DFT results

Calculations on an H atom (no metal; nearest O at 2.88 and 2.93 Å; H at 0.767 Å) at an O vacancy holding two H (charge +1; as H2; the missing O was bonded to 1 In, 1 Ga and 1 Zn; nearest metals In at 2.1 Å, Zn at 2.4 Å, Zn at 2.9 Å, Ga at 3.0 Å and Ga at 3.2 Å) in non-crystalline InGaZnO4 formed by cooling at 3 kelvin per picosecond with LAK on r²SCAN geometries (remark: a learned potential made the glass; it may ionize in a larger cell; this form is never the stable one in HSE06) yield a s-like net spin within the atom's PAW radius of -0.008 electrons.